With ωB97M-V//ωB97X-D3(BJ), we obtain for gaseous Mn(EtCp)(OH) (name: (ethylcyclopentadienyl)(hydroxo)manganese) (remark: spin-contaminated) a Mn 4s character of the excess-electron orbital in the relaxed anion of 54 %, a Mn 3d character of the excess-electron orbital in the relaxed anion of 21 %, a fraction of the excess-electron orbital not spanned by the occupied free-atom shells at the anion equilibrium geometry of 21 % and an excess-electron orbital RMS radius (optimised anion) of 2.5 Å.